Simulation summary

At the r2SCAN+U level, CoScAlO$_4$ (Imma) shows an average volume per atom of 10.7 Å³/atom.